At the DFT-HSE06 level, LaBiO₃ [P2₁/m, no. 11] shows a calculated least direct gap of 4.21 eV, a calculated band gap with spin-orbit coupling of 3.80 eV and a calculated least direct gap with spin-orbit coupling of 3.99 eV.
At the r2SCAN+rVV10 level, Fr₂Cd₂S₃ [C2/m, no. 12] shows a distance to the next valence band of 0.29 eV.
At the r2SCAN+rVV10 level, CsEuAt₃ [Cmcm, no. 63] shows a magnetic moment of 0.00 μB per atom.
According to r2SCAN+rVV10, Cs₂Sn₂Se₂S [C2/m, no. 12] has a distance to the next valence band of 1.41 eV.